Calculated properties

At the LDA level, a (110) film of GaSb (about 9 Å thick, with Bi for the outermost Sb) shows an E_vac − E_VBM of 4.31 eV.
At the LDA level, monoclinic HfWO4 (001) (space group P21/c) (film thickness 10.2 Å) shows an E_vac − E_VBM of 4.21 eV.
At the r2SCAN level, trigonal GaAl2As2P (11-20) (space group P3m1) (film thickness 4.0 Å) shows an E_vac − E_VBM of 5.89 eV.
At the PBE level, the (11-20) surface of Pb2SSe (space group R-3m) (4.3 Å film) shows an E_vac − E_VBM of 4.83 eV.